Computed values

When the (2 1 0) lanthanum zirconate pyrochlore surface is calculated with the study of adsorption in HSE06 (starting from r²SCAN's structures), the adsorption energy of F by HSE06 is -0.56 eV. We ran the study of adsorption in HSE06 (starting from r²SCAN's structures) on the (001) surface of Ca3Al2O6 in I4/mmm (slab: large) (remark: at this coverage) and found that its adsorption energy of F by HSE06 is 1.377 eV. When the (0 0 1) CdBaO2 surface in No. 62 is calculated with the study of adsorption in HSE06 (starting from r²SCAN's structures), the adsorption energy of F by HSE06 is 0.514 eV. When the (1 1 0) ordered Sr0.8Ca0.2O surface in No. 87 is calculated with the study of adsorption in HSE06 (starting from r²SCAN's structures), the adsorption energy of F by HSE06 is 0.051 eV. We ran the study of adsorption in HSE06 (starting from r²SCAN's structures) on the (1 0 1) ZrLa2O5 surface in No. 62 and found that its adsorption energy of F by HSE06 is 0.83 eV. When the (001) surface of Ruddlesden-Popper Ba2ZrO4 in I4/mmm is calculated with the study of adsorption in HSE06 (starting from r²SCAN's structures), the adsorption energy of F by HSE06 is 0.79 eV. When the (1 1 0) ordered Ba0.5Ca0.5O2 surface in No. 2 (slab: large) is calculated with the study of adsorption in HSE06 (starting from r²SCAN's structures), the adsorption energy of F by HSE06 is 0.339 eV. When the (0 0 1) Y2Ba3O6 surface in No. 139 is calculated with the study of adsorption in HSE06 (starting from r²SCAN's structures), the adsorption energy of F by HSE06 is 0.62 eV.